Simulation summary

the gas-phase reaction HfCp2Cl2 + SiH(NH2)3 → HfHCp2Cl + SiCl(NH2)3 (second reactant: a molecular model of a hydride on nitride; surface modeled: silicon nitride) was studied in PBE0-D3(BJ)//ωB97X-D3(BJ) (remark: not checked against measurements), where its 298 K reaction enthalpy equals 52.4 kJ mol⁻¹. Within ωB97M(2)//PBE0-D3(BJ), the gas-phase reaction PdCp(allyl) + H2 → PdCpH + propene (remark: not checked against measurements) is found to have a ΔH_298K for the reaction of 142.4 kJ mol⁻¹. Within CCSD(T)//ωB97X-D3(BJ), the gas-phase abstraction Al(CH3CH(CH3)O)(CH3)2 + OH → Al(CH3C(CH3)O)(CH3)2 + H2O is found to have a 298 K reaction enthalpy of -104.1 kJ mol⁻¹. Within RPBE//PBE0-D3(BJ), the gas-phase reaction RhO2 → Rh + O2 (remark: not checked against measurements; spin-orbit coupling is treated only roughly; a ground state's spin is unsure) is found to have a ΔH_298K of reaction of 372.5 kJ mol⁻¹. the gas-phase reaction Ir(CH2CHCHCH2)Cp → IrCp + CH2CHCHCH2 was studied in RPBE//PBE0-D3(BJ) (remark: not checked against measurements), where its ΔH_298K of reaction equals 381.1 kJ mol⁻¹. Within rev-vdW-DF2//PBE0-D3(BJ), the gas-phase reaction Al(CH3CH(CH2)CH3)2(acac) → Al(CH3CH(CH2)CH3)2 + acac (acac: acetylacetonate) (remark: not checked against measurements) is found to have a ΔH_298K of reaction of 550.1 kJ mol⁻¹. the gas-phase insertion Pt(MeCp)(CH3)3 + SiCl2 → Pt(SiCl2CH3)(MeCp)(CH3)2 was studied in r2SCAN-D4//ωB97X-D3(BJ) (remark: the same calculation in ωB97M-V missed its lab check on transition metals' reaction enthalpies), where its 298 K reaction enthalpy equals -306.0 kJ mol⁻¹. the gas-phase oxidative addition Ir(C2H4)Cp + SiH2Cl2 → Ir(SiH2Cl)(C2H4)CpCl was studied in ωB97M-V//ωB97X-D3(BJ) (remark: this method missed its lab check on transition metals' reaction enthalpies), where its 298 K reaction enthalpy equals -179.0 kJ mol⁻¹, its Gibbs free energy of reaction at 100 °C and 1 bar equals -110.5 kJ mol⁻¹, its Gibbs free energy of reaction at 200 °C and 1 bar equals -91.7 kJ mol⁻¹, its Gibbs free energy of reaction at 300 °C and 1 bar equals -73.0 kJ mol⁻¹ and its Gibbs free energy of reaction at 400 °C and 1 bar equals -54.4 kJ mol⁻¹. Within PW6B95-D3(BJ)//ωB97X-D3(BJ), the gas-phase protolysis Si(CH3)4 + HCOOH → Si(CH3)3(OCHO) + CH4 is found to have a 298 K reaction enthalpy of -111.4 kJ mol⁻¹.